## BaInGe in C2/m
PBEsol results
calculated band gap: 0.00 eV

## In3GaAlN5 in R3m, #160, (10-10) in-plane biaxial strain of +3%, no out-of-plane cell relaxation
evGW0@r²SCAN results
calculated band gap: 0.59 eV

## AuRhCu2 in P4/mmm, #123
PET-OMAD-S (machine-learned potential) results
remark: doubtful: it relaxed to a cell whose proportions differ from the given one's by over 8%
energy of formation: 0.07 eV/atom

## Mg2Sc2Au2AgZn in P-4m2
HSEsol results
density of states within about 0.2 eV of the Fermi level: 0.446 states/eV per atom

## Mo2Ru3 in I4/mmm
PBEsol results
remark: without LO-TO splitting
top optical phonon: 231 cm-1

## CoIr3Sb4Te4 in R3, #146
r2SCAN results
remark: without LO-TO splitting
top optical phonon: 235 cm-1

## Sr2AlO3H in I4mm
MACE-MPA-0 (machine-learned potential) results
volume: 13.2 Å³/atom

## Ge3S5Se in R3
r²SCAN+rVV10 results
hole mass (harmonic mean over directions): 0.479 m_e